Simulation summary

1. a-Si₃N₄ with 4.3 NH₂/nm² and 4.3 NH/nm², dichlorobis(cyclopentadienyl)hafnium adsorbed on a full inhibitor layer of acetylacetone (enol) (bound by Hacac + NH2* → C5H7O2* + NH3; 3.4 per nm²), surface cell area 1.16 nm²: rev-vdW-DF2//r2SCAN+rVV10 (remark: not checked against measurements; one patch of a glass that a learned potential made; the slab has a lower form) molecular adsorption energy (negative if bound) -0.70 eV